DFT-r2SCAN run on SrMg4 [I4/m, no. 87], (110) face, 20.3-Å-thick slab finished: work function φ = 3.77 eV
DFT-r2SCAN run on TaW4Mo4 [I4/mmm] finished: lattice parameter along the a axis = 9.522 angstrom, unit cell dimension c = 3.172 angstrom, calculated density = 15.01 g/cm^3, mean nearest-neighbor separation = 2.727 angstrom, minimum interatomic distance = 2.700 angstrom
DFT-r2SCAN run on Nb2WCrC2 [P4mm, no. 99], (110) face, 11.1-Å-thick slab finished: electronic DOS in a window of about ±0.2 eV centered on the Fermi energy = 0.582 states/eV per atom
DFT-r2SCAN run on CoPdGe4 [R-3m], Ir substituting for Co, 1 in 4 finished: energy of substitution = -0.51 eV
rVV10 run on TiSnTaSe6 [P3m1], Al substituting for Sn, 1 in 4 finished: energy of substitution = -1.20 eV
vdW-DF-C09 run on Ta2NbAg6 [R-3m] finished: electronic DOS in a window of about ±0.4 eV centered on the Fermi energy = 0.397 states/eV per atom
DFT-r2SCAN run on InAl3P2SbAs [Cm] finished: mean separation ⟨d⟩ between arsenic and its 4 closest neighbors = 2.468 angstrom, mean separation ⟨d⟩ between antimony and its 4 closest neighbors = 2.656 angstrom
PET-OMat-S (machine-learned potential) run on Hf4FeIr3 [I4/mmm, no. 139], neutral antisite Ir on the Hf sublattice (Ir_{Hf}), vs. pure elements, 32 atoms/cell finished: defect formation enthalpy ΔHf = 1.52 eV
DFT-HSE06 run on Zr3Ge2 [P4/mbm, no. 127] finished: bulk modulus B0 = 134 GPa
r2SCAN-L run on WNiGe [Pnma] (remark: doubtful: it includes the strain energy of another functional's geometry) finished: E_form = 0.03 eV per atom
r2SCAN+rVV10 run on Ca2Co4Ga5Ge [P1, no. 1], dopants on mutually distant sites finished: electronic DOS in a window of about ±0.4 eV centered on the Fermi energy = 0.591 states/eV per atom, pair binding energy (negative = bound) = -0.164 eV
DFT-HSE06 run on BaPbCl4 [P4/mmm, no. 123], (101) face, 8.2-Å-thick slab finished: calculated lowest direct bandgap = 4.782 eV
TM run on HfRh6Si4 [P-6m2], neutral Rh-on-Si antisite (9-fold site), 33-atom cell, from the pure elements (remark: doubtful: it includes the strain energy of another functional's geometry) finished: defect formation enthalpy ΔHf = 6.06 eV
WC run on LiBa2AgP2 [P-6m2, no. 187] finished: electron effective mass = 0.44 m₀
r2SCAN+rVV10 run on TiCr2 [Fd-3m] finished: electronic DOS in a window of about ±0.4 eV centered on the Fermi energy = 0.598 states/eV per atom
DFT-PBEsol run on Ca2PtNi3 [R-3m, no. 166], Sr substituting for Ca (Sr_{Ca}), 1 out of 8 finished: electronic DOS in a window of about ±0.4 eV centered on the Fermi energy = 0.756 states/eV per atom
DFT-HSE06 run on AuGa [P6_3/mmc, no. 194], (11-20) face, 3.8-Å-thick slab finished: electronic DOS in a window of about ±0.2 eV centered on the Fermi energy = 0.294 states/eV per atom
DFT-PBEsol run on TiHfNbC3 [I4mm, no. 107] finished: E_form = -0.85 eV per atom
AM05 run on TiPdSi [Pnma, no. 62], Nb substituting for Ti (Nb_{Ti}), 1 out of 8 finished: calculated HOMO-LUMO gap = 0.000 eV
MACE-MPA-0 (machine-learned potential) run on GeSi5C5Sn [P3, no. 143], B substituting for C (B_{C}) (site 2 of 3), 1 out of 30 finished: energy of substitution = 0.21 eV
r2SCAN+SOC run on Zr3O [P6_322, no. 182], Bi substituting for Zr (Bi_{Zr}), 1 out of 18 (remark: doubtful: it includes the strain energy of another functional's geometry) finished: energy of substitution = 1.06 eV
DFT-r2SCAN run on Al8AsP3Sb4 [C2, no. 5] finished: mean atomic volume = 24.9 Å³/atom
PBEsol+D3(BJ) run on Cd5Se2Te3 [Imm2], (100) surface, 9.0 Å film finished: calculated lowest direct bandgap = 1.510 eV
TM run on In2GaP3 [Pmn2_1, no. 31], neutral antisite Ga on the P sublattice (Ga_{P}) (next to 4 In), supercell of 24 atoms (remark: doubtful) finished: net spin magnetic moment per cell = 0.136 μ_B, largest local spin magnetic moment μ_spin = 0.019 μ_B